Computed values

Task: estimate the RPBE//rev-vdW-DF2 result for Si3H8* → SiH3SiH2* + SiH3* on Si-terminated TaSi2(10-12) (remark: not checked against measurements).
Answer: reaction energy (each species adsorbed separately) -0.95 eV

Task: estimate the r2SCAN+rVV10 result for the reaction SiH3(NiPr2) → SiH3* + NiPr2* (SiH3(NiPr2) = (diisopropylamino)silane) on bare ruthenium(0001) (1.01 nm² cell) (remark: not checked against measurements).
Answer: reaction energy (from the separated reactants to the adsorbed products) -4.01 eV

Q: What does r2SCAN+rVV10 give for the etch step *WO2 + *F → WO2F(g) (the W is an adatom, and takes F from the terrace) on W(110) with 0.9 F per nm² on its terrace (1.13 nm² cell) (remark: not checked against measurements)?
A: The reaction energy (to the adsorbed products, before desorption) is -0.16 eV.

Task: estimate the optB88-vdW//r2SCAN+rVV10 result for the reaction N-H* + Ru(EtCp)2 → N-Ru(EtCp)* + EtCpH (Ru(EtCp)2 = bis(ethylcyclopentadienyl)ruthenium) at a full inhibitor layer of butylamine (bound by BuNH2 → C4H11N*; 1.7 per nm²) on a-Si3N4 surface bearing 4.3 NH2 groups and 4.3 NH groups per nm² (1.16 nm² cell) (remark: not checked against measurements; its edge-sharing tetrahedra may be unusually reactive; one patch of a glass that a learned potential made; the slab has a lower form).
Answer: reaction energy (from the separated reactants to the adsorbed products) 0.50 eV and reaction energy (from the separated reactants to the separated products) 1.61 eV

Task: estimate the RPBE//r2SCAN+rVV10 result for the reaction O-H* + O-Sn(NMe2)3* → (O)2Sn(NMe2)2* + HNMe2 (later ligand exchange; following O-H* + Sn(NMe2)4 → O-Sn(NMe2)3* + HNMe2; the grafted Sn is bonded to one O of the surface) on amorphous SiO2 with 4.1 OH/nm² (1.45 nm² cell) (remark: not checked against measurements; one patch of a glass that a learned potential made).
Answer: reaction energy (to the separated products) -0.23 eV, reaction energy (to the adsorbed products, before desorption) -0.27 eV and desorption energy of the gaseous product 0.03 eV

Q: What does optB88-vdW//rev-vdW-DF2 give for loss of one I atom from adsorbed AlClI3 to the surface, forming AlClI2* and I*, on Al-terminated Al3Ti(110) (remark: this method puts whole depositions too far uphill; a bond is so stretched that an adsorbate may be little more than its pieces)?
A: The reaction energy (each species adsorbed separately) is -0.74 eV.

Q: What does RPBE//rev-vdW-DF2 give for loss of one H atom from adsorbed CH3O to the surface, forming HCHO* and H*, on Si-terminated NiSi2(111) (remark: not checked against measurements)?
A: The reaction energy (each species adsorbed separately) is 0.82 eV.

Task: estimate the r2SCAN+rVV10//rev-vdW-DF2 result for MoOI2* → MoOI* + I* on the Si-terminated tetragonal MoSi2(112) surface (remark: this method puts whole depositions too far uphill).
Answer: reaction energy (each species adsorbed separately) -0.40 eV

Q: What does RPBE//rev-vdW-DF2 give for CHNH2* → NH2* + CH* on Si-terminated CoSi2(111) (remark: not checked against measurements)?
A: The reaction energy (each species adsorbed separately) is -0.07 eV.

Q: What does rev-vdW-DF2 give for acetylacetone dissociation (Hacac* → acac* + H*) on Cu(111) (Hacac: acetylacetone (enol), acac: acetylacetonate) (remark: not checked against measurements)?
A: The reaction energy (each species adsorbed separately) is 0.09 eV.

Q: What does RPBE//rev-vdW-DF2 give for the reaction Al(N(CH3)2)Cl2* → Al(N(CH3)2)Cl* + Cl* on Al-terminated Al3Ta(110) (remark: this method puts whole depositions too far uphill)?
A: The reaction energy (each species adsorbed separately) is 0.37 eV.

Task: estimate the ωB97M-V//r2SCAN+rVV10 result for the etch step (*Si)GeH3 → *SiH + GeH2(g) (GeH2 leaving) on Si(111), with one H on each top Si atom (1.15 nm² cell) (remark: r2SCAN+rVV10 missed its lab check on desorption).
Answer: reaction energy (to the separated products) 2.04 eV

Q: What does optB88-vdW//rev-vdW-DF2 give for surface decomposition of Ir(C2H4)* to Ir* + C2H4* over Ir(111) (remark: this method puts whole depositions too far uphill)?
A: The reaction energy (each species adsorbed separately) is 0.67 eV.

Task: estimate the rev-vdW-DF2 result for the reaction MoCp(CO)2(NO)* → Mo(cyclo[CCHCHCHCH])(CO)2(NO)* + H* on Mo(321) (remark: this method puts whole depositions too far uphill).
Answer: reaction energy (each species adsorbed separately) -0.55 eV

Q: What does rev-vdW-DF2 give for Mo(PF3)4* → Mo(PF3)3* + PF3* on Si-terminated Mo3Si(110) (remark: this method puts whole depositions too far uphill)?
A: The reaction energy (each species adsorbed separately) is -1.24 eV.

Q: What does RPBE//rev-vdW-DF2 give for the elementary step SiCl2CH3* → CH3* + SiCl2* on Ni-terminated δ-phase Ni2Si(100) (b < a < c setting) (remark: not checked against measurements)?
A: The reaction energy (each species adsorbed separately) is 0.54 eV.

Q: What does r2SCAN+rVV10 give for the etch step *CoCl2 + *Cl → CoCl3(g) (the Co is an adatom, and takes Cl from the terrace) on Co(0001) + 4.8 Cl nm⁻² (terrace) (0.84 nm² cell) (remark: not checked against measurements; the open-shell product is less sure)?
A: The reaction energy (to the separated products) is 3.92 eV and the desorption energy of the gaseous product is 4.07 eV.

Task: estimate the rev-vdW-DF2 result for the reaction Rh(EtCp)* + O* → Rh* + cyclo[C(CH2CH3)(O)CHCHCHCH]* on Rh(111) (remark: this method puts whole depositions too far uphill).
Answer: reaction energy (each species adsorbed separately) 1.19 eV

Task: estimate the rev-vdW-DF2//r2SCAN+rVV10 result for the reaction SiHCl* → SiH* + Cl* (decomposition of an adsorbed fragment; the group's Cl moves to a surface Ge atom that is three or more bonds from its site) bridging neighbouring atoms of two dimers in one row (Ge and Ge) on Ge-terminated Si(001)-(2×1), clean apart from the reaction site, with Ge as the top atomic layer (2.36 nm² cell) (remark: not checked against measurements; a state with two lone dangling bonds may have a lower, spin-polarized form; the initial surface has a lower form).
Answer: reaction energy -0.07 eV

Task: estimate the rev-vdW-DF2//r2SCAN+rVV10 result for the reaction O-[C5H13O2Si]* + HfCl4 → O-HfCl3* + [C5H13O2Si]Cl* at a full inhibitor layer of trimethoxy(propyl)silane (bound by Si(nPr)(OMe)3 + H* → SiC5H13O2* + CH4O; 2.0 per nm²), less one molecule per cell, on amorphous TiO2 with 4.1 OH/nm² (1.46 nm² cell) (remark: not checked against measurements; one patch of a glass that a learned potential made; other bonds change too).
Answer: reaction energy (from the separated reactants to the adsorbed products) -0.45 eV

Q: What does rev-vdW-DF2 give for the reaction Al(Me-amd)(C2H5)2* → Al(Me-amd)(C2H5)* + C2H5* on Al-terminated RuAl(100) (Me-amd: N,N'-dimethylacetamidinate) (remark: this method puts whole depositions too far uphill)?
A: The reaction energy (each species adsorbed separately) is 0.03 eV.

Q: What does rev-vdW-DF2//r2SCAN+rVV10 give for the reaction [C5H4N]* + MoF6 → F* + [C5H4N]MoF5* at a full inhibitor layer of pyridine (bound by pyridine → C5H4N* + ½ H2; 4.5 per nm²) on clean TiN (100) facet (1.78 nm² cell) (remark: not checked against measurements; in the adsorbed product the ligand only bridges to the surface)?
A: The reaction energy (from the separated reactants to the adsorbed products) is -0.74 eV.

Q: What does rev-vdW-DF2 give for the splitting of surface-bound SiI2 into surface-bound SiI and one iodine adatom on the nickel/silicon-terminated (010) face of NiSi (b the shortest axis, c the longest) (remark: not checked against measurements)?
A: The reaction energy (each species adsorbed separately) is -0.27 eV.

Task: estimate the r2SCAN+rVV10//rev-vdW-DF2 result for the reaction Ti(N(CH3)2)* → Ti* + N(CH3)2* on Si-terminated C54-TiSi2(111) (remark: this method puts whole depositions too far uphill).
Answer: reaction energy (each species adsorbed separately) 0.37 eV